Computed values

- elementary step cyclo[C(CH₃)(SiH₃)CHCHCHCH]* → cyclo[C(CH₃)(SiH₂)CHCHCHCH]* + H* on ScSi(010) (Sc/Si termination, lattice parameters c < a < b): rev-vdW-DF2 (remark: not checked against measurements; the program warned about an electronic state) reaction energy (each species adsorbed separately) -0.12 eV
- amorphous In-Ga oxide (In:Ga = 1:2), O atom (of a hydroxyl; neighbours In at 2.14 Å (which has 6 O), In at 2.24 Å (6 O), In at 2.31 Å (5 O); H at 0.971 Å; 0.97 Å from the defect) at interstitial H (charge -1; as a hydroxyl; nearest metals In at 2.4 Å, In at 2.7 Å, In at 2.7 Å, In at 2.8 Å and In at 3.0 Å): HSE06 ΔSCF on r2SCAN geometries (remark: a learned potential made the glass; it may ionize in a larger cell; metals trap two of the electrons, and in HSE06 such forms are almost never as stable as charge +1; includes a lasting rearrangement of the glass; without the cell's charged background, about 0.2 eV higher per unit of positive charge) core-level O 1s binding-energy shift (relative to its element's mean in the defect-free film) 0.89 eV